DFT results

GGA-PBE gives CoZn5O6 (P3m1) (+2% biaxial strain in the (0001) plane) (remark: doubtful) a DOS within ~0.4 eV of E_F of 0.106 states/eV per atom and a spin polarization ratio near the Fermi energy of -81.64 %. revPBE predicts that InB5N6 (Amm2) (remark: doubtful: it includes the strain energy of another functional's geometry) has a formation energy of -0.53 eV atom⁻¹. PET-OMAD-S (machine-learned potential) gives ZrWVC3 (P3m1) (remark: without LO-TO splitting) a highest optical phonon frequency at Γ of 700 cm-1. GGA-PBEsol predicts that BaSrHf2O6 (Imm2) has a calculated smallest direct gap of 3.908 eV. MACE-MPA-0 (machine-learned potential) predicts that Sn2SiGeO8 (Pmmm) has an atomic volume of 10.8 A^3/atom. LDA predicts that HfZr2TiN4 (Cccm) (remark: doubtful: it includes the strain energy of another functional's geometry) has a total-energy difference E − E(ordered I4/mmm) of -12.11 meV/atom. rev-vdW-DF2 predicts that WMo3Te8 (Pmm2) (+3% shear deformation between [010] and [001]) has a strain-induced change in total energy of 1.451 meV/atom and a shear stress of 0.598 GPa. HSE06 gives ScTaO4 (P-4m2) (fixed AlTaO4 cell) a calculated smallest direct gap of 4.654 eV. PET-OMat-S (machine-learned potential) gives CoPt2Ni (R3m) a formation energy of -0.01 eV atom⁻¹. MACE-MPA-0+D3(BJ) (machine-learned potential) gives Cd4ZnSe4Te (R3m) (under uniaxial strain of +2% in the [0001] direction) an atomic volume of 29.0 A^3/atom. GGA-PBE gives CoNiGe4 (R-3m) (uniaxially strained by +1% along [0001], zero transverse strain) a calculated electronic band gap of 0.00 eV. GGA-PBE predicts that ScSb3Se2Te4 (Pm) (remark: doubtful: it includes the strain energy of another functional's geometry) has a formation energy of -0.45 eV atom⁻¹. GGA-PBEsol predicts that NbNi (P4/nmm) (P = 7.5 GPa) has a DOS within ~0.2 eV of E_F of 0.730 states/eV per atom and a mean carrier speed at the Fermi energy of 3.647 10⁵ m/s. MACE-MPA-0 (machine-learned potential) gives WMoO6 (P4mm) (+2% biaxial strain parallel to (001), zero out-of-plane strain) a strain-induced change in total energy of 15.66 meV/atom and an average in-plane stress (tensile positive) of 8.384 GPa. r²SCAN gives Ru7Ag3 (P-6m2) (fixed Ru7Rh3 cell) a DOS within ~0.2 eV of E_F of 0.629 states/eV per atom. MACE-MPA-0 (machine-learned potential) predicts that KTi2CP (P4mm) (-1.5% biaxial strain parallel to (110)) has an atomic volume of 21.0 A^3/atom. PBE+D3(BJ)-ATM gives ScPO4 (I-4) (remark: doubtful) a harmonic average of the effective mass of holes over crystal directions of 2.975 m_0. optB86b-vdW gives Pb2F2ClBr (P4mm) (under uniaxial strain of -3% in the [100] direction) a m_e* of 0.46 m_0. MACE-MPA-0 (machine-learned potential) predicts that NaAgNb2O6 (R3) (remark: without LO-TO splitting) has a highest optical phonon frequency at Γ of 856 cm-1. GGA-PBE predicts that zinc-blende CdSe (F-43m) (+1% biaxial strain parallel to (001)) has a harmonic average of the effective mass of holes over crystal directions of 0.131 m_0, a strain-induced change in total energy of 0.614 meV/atom and an average in-plane stress (tensile positive) of 0.404 GPa. Experiment gives unstrained CdSe (P63mc) a hole mass of 0.6 m_e. GGA-PBEsol gives Al2PSb (R3m) (+2% biaxial strain parallel to (0001), zero out-of-plane strain) a strain-induced change in total energy of 9.172 meV/atom and an average in-plane stress (tensile positive) of 2.894 GPa. HSE06@PBE gives a 2D sheet of Ge2PtS3Se3 (in-plane ε_xx = ε_yy = +1%) (remark: doubtful) an E_vac − E_VBM of 6.08 eV. rev-vdW-DF2 predicts that Ga3B3N5As (P3m1) has a cell parameter a of 3.038 Å, a c of 20.07 Å, a calculated density of 4.001 g/cm3 and a mean nearest-neighbour distance of 1.785 Å. GGA-PBEsol gives CuNi7 (Fm-3m) an atomic volume of 10.5 A^3/atom.